DFT results

- SnSi4O9 (C2), at 1.5 GPa: r²SCAN+rVV10 (remark: doubtful) hole eff. mass (directional harmonic avg.) 2.675 m_e
- ordered IrSnSe0.5S0.5 (Pc, No. 7), (010) in-plane biaxial strain of +2.4%: DFT (r2SCAN) (remark: doubtful) hole eff. mass (directional harmonic avg.) 0.297 m_e
- MgPb3S4 (C2/m, No. 12), +2% biaxial strain parallel to (001), zero out-of-plane strain: DFT (PBEsol) hole eff. mass (directional harmonic avg.) 0.236 m_e, total energy per atom referenced to zero strain 7.721 meV atom⁻¹, ⟨σ∥⟩ (tension positive) 2.539 GPa
- Ca2MnO3 (Immm, No. 71), uniaxially strained by +3.6% along [010], zero transverse strain: DFT (PBEsol) (remark: doubtful) hole eff. mass (directional harmonic avg.) 5.387 m_e